DFT results

Formula, System, Theory, Remark, "Log10 of the rate constant of crossing the barrier in s⁻¹ (from the adsorbed state, 300 °C)", "Log10 of the rate constant of crossing the barrier in s⁻¹ (from the adsorbed state, 400 °C)"
amorphous SiO₂ with 4.1 OH/nm², "reaction O-H* + SiHCl3 → O-SiHCl2* + HCl (first ligand exchange), cell cross-section 1.45 nm² parallel to the surface", transition-state theory on r²SCAN+rVV10, this method missed its lab check on barriers; one patch of a glass that a learned potential made, 3.5, 4.7